Calculations on the recoil ejection of WH from the surface of initially bare W(110), then modified (added H: 4.7 per nm²) (kick along the outward normal to the group WH as a whole with ligands that it shared with its neighbours, which has 10 W-W, 1 W-H and 2 H-W bonds to the surface and whose W lies 1.11 Å below the highest atom, 0.85 nm² cell at 0 K) with DFT-r2SCAN yield a mean Bader charge of the H bonded to it (before the kick) of -0.43 e and a mean Bader charge of the W bonded to it (before the kick) of 0.08 e.